r²SCAN molecular dynamics predicts that one impact of a neutral 50 eV Ar atom on amorphous SiO2 with 1.4 free OH groups per nm² (incident at 30° from the normal, on a line that passes 1.84 Å from O 1.0 Å below the top and 1.53 Å from O 2.8 Å below the top, slab at 0 K, depths below the host's highest atom, negative above it) (remark: one trajectory, not a mean; a learned potential made the glass) has a projectile's kinetic energy 0.8 fs into the simulation of 50.01 eV, a projectile's kinetic energy 5 fs into the simulation of 49.91 eV, a projectile's kinetic energy 9.2 fs into the simulation of 49.35 eV, a projectile's kinetic energy 13.4 fs into the simulation of 47.87 eV, a projectile's kinetic energy 17.7 fs into the simulation of 46.66 eV and a projectile's kinetic energy 22.1 fs into the simulation of 46.81 eV.